Computed values

Q: What does LAK on r²SCAN geometries give for a Ga atom (bonded to 5 O; 3.40 Å from the defect) at an O vacancy holding two H (charge 0; as two H on metals; the missing O was bonded to 3 Ga and 1 Zn; nearest metals Ga at 1.7 Å, Ga at 2.0 Å, Ga at 2.4 Å, Zn at 2.7 Å and Ga at 3.5 Å) in amorphous oxide with a metal composition of In:Ga:Zn = 1:4:1 (remark: such values missed their lab check; a learned potential made the glass)?
A: The nuclear quadrupole coupling constant C_Q of ⁷¹Ga is 19.4 MHz.

Q: What does PBEsol ΔSCF on HSE06 geometries give for a Ge atom (bonded to 4 Si at 2.41 to 2.70 Å; 2.1 Å from the defect's centre; 6.6 Å into the Si0.75Ge0.25 from the interface) at a Ge vacancy (charge -2; 7.7 Å into the Si0.75Ge0.25 from the interface) in a stack of SiO2 on Si0.75Ge0.25(001) pseudomorphic to Si (remark: atoms' shifts narrowly missed their lab check; one small model of the interface; the alloy is an ordered stand-in)?
A: The Ge 2p XPS peak shift towards higher binding energy from the mean peak position inside defect-free Si0.75Ge0.25 is -0.88 eV, the initial-state component of the Ge 2p binding-energy shift, referenced to the average peak position inside the pristine Si0.75Ge0.25 is -0.82 eV and the final-state shift ΔE_fin(Ge 2p) relative to the defect-free Si0.75Ge0.25 interior mean is -0.06 eV.

Q: What does ωB97M-V/SMD//B3LYP-D4 give for Ge-Ge bond cleavage in Ge(OH)2F-GeH3 (a cluster model of germanium) by OH⁻ in aqueous solution (3 further explicit waters, etchant at 1 mol/L, associative path) (remark: this method missed its lab check; ωB97M-V's barriers for Ge and SiGe are far above those from measured etch rates)?
A: The gas-phase ΔE_el part of the activation Gibbs energy at 25 °C is 77.9 kJ/mol, the solvation contribution to the Gibbs free energy of activation (implicit solvent, 25 °C) is 17.7 kJ/mol, the zero-point correction to the Gibbs free energy barrier at 25 °C is -6.6 kJ/mol, the thermal enthalpy term ΔH‡_therm of the Gibbs energy of activation at 25 °C is -1.5 kJ/mol and the −TΔS contribution to ΔG‡ at 25 °C is 2.3 kJ/mol.

Q: What does HSE06-D3(BJ)//r²SCAN+rVV10 with a CCSD(T) cluster correction give for the etch step (*C)2(*CH)CH + NF2(g) → (*C)2(*CH)C• + NHF2(g) (NF2• taking H) on diamond(100)-(2×1), with one H on each dimer atom (1.01 nm² cell) (remark: not checked against measurements; the product is barely a minimum)?
A: The energy of the adsorbed products relative to the separated reactants is 1.02 eV and the desorption energy of the gas-phase product is 0.32 eV.

Task: estimate the rev-vdW-DF2 result for an ordered monolayer of the carboxylic acid C19H38O2 (R-COOH → RCOO* + ½ H2, R = octadecyl) on bare (111)-oriented palladium surface (5.09 molecules per nm², 1 per cell) (remark: r2SCAN+rVV10's magnetism here may be an artefact).
Answer: gauche defect count of the molecular tails 0 per cell, avg. no. of bonds to substrate 2 per molecule and mean O_ads–Pd_surf bond length 2.09 Å

Task: estimate the binary-encounter-Bethe (BEB) theory on G0W0 levels//ωB97X-D3(BJ) result for gaseous Mo(CO)3(NH3) (name: amminetricarbonylmolybdenum) (remark: not checked against measurements).
Answer: total electron impact ionisation cross-section at 50 eV 18.9 Å², total electron impact ionisation cross-section at 70 eV 20.1 Å², total electron impact ionisation cross-section at 100 eV 19.9 Å², total electron impact ionisation cross-section at 200 eV 16.3 Å², total electron impact ionisation cross-section at 500 eV 9.80 Å² and total electron impact ionisation cross-section at 1000 eV 6.01 Å²

Q: What does r²SCAN ΔSCF on r²SCAN+rVV10 geometries give for an F atom (bonded to Cl; accepting an H bond from N; one of 3 alike) of intact adsorbed ClF3 on amorphous Si3N4 bearing 4.3 NH2 groups and 4.3 NH groups per square nanometer (coverage 0.86 per nm²) (remark: not checked against measurements; one small patch, and a learned potential made the glass; the surface is metastable, as it has a lower form; at best metastable, as a reacted form is lower)?
A: The F 1s initial-state CLS relative to the F bonded to Cl in the free ClF3 molecule, mean of 3 such atoms is -2.77 eV.

Task: estimate the DD-PBE0 + transition-state theory with r²SCAN prefactors result for hydrogen interstitial defect in amorphous In-Al-Zn oxide of metal composition In:Al:Zn = 3:1:2 (154-atom sample no. 5) (remark: a learned potential made the glass; the activation energy is too high, to judge by measurements on In-Ga-Zn oxides).
Answer: defect diffusivity at 100 °C in charge state +1, as log10(D in cm²/s) -17.5, defect diffusivity at 200 °C in charge state +1, as log10(D in cm²/s) -14.2, defect diffusivity at 300 °C in charge state +1, as log10(D in cm²/s) -12.1 and defect diffusivity at 400 °C in charge state +1, as log10(D in cm²/s) -10.5